Calculated properties

alpha-quartz SiO2, arsenic-for-silicon substitution paired with a tin-for-silicon substitution, net charge +1 e; DFT-r2SCAN; q_Bader(O) for one atom 3.1 Å from the defect center (lower of 2 distinct values at this distance) -1.62 e; q_Bader(O) for one atom 3.1 Å from the defect center (higher of 2 distinct values at this distance) -1.41 e; Bader charge of one Si atom 3.5 Å from the defect center 3.23 e; Bader charge of one Si atom 3.6 Å from the defect center 3.22 e; Bader charge of one Si atom 3.9 Å from the defect center 3.23 e; Bader charge of one Si atom 4.0 Å from the defect center 3.22 e
bare Mo(110), O atom (in C8H10O2Ru; bonded to C, and to 2 Mo of the surface; one of 2 alike) of the adsorbed product of the step Ru(dmbd)(CO)3 → Ru(dmbd)(CO)2* + CO* (dmbd = 2,3-dimethylbutadiene), coverage 0.89 per nm²; r2SCAN on r2SCAN+rVV10 geometries (remark: the product may have lower forms); Q_Bader of O (ground state) -1.17 e; final-state Bader charge of O, including the core-hole charge -0.77 e; ΔN_Bader of the adsorbate (core-hole state minus ground state, overestimates charge transfer) 0.80; CLS_max − CLS_min for O 1s over like atoms (initial state) 0.06 eV
wurtzite AlN in P63mc, O on N's site next to Si on Al's site, charge 0, atom: O with 3 Al at 1.77 to 1.81 Å, part of the defect; DFT-r2SCAN; QTAIM atomic charge of O in the ground state -1.73 e
monoclinic HfO2, interstitial tungsten, charge +2, atom: O with 1 W at 2.16 Å, 4 Hf at 2.18 to 2.82 Å and 1 O at 2.60 Å, 2.2 Å from the defect; DFT-r2SCAN; QTAIM atomic charge of O in the ground state -1.33 e; change in O Bader charge relative to the perfect crystal 0.02 e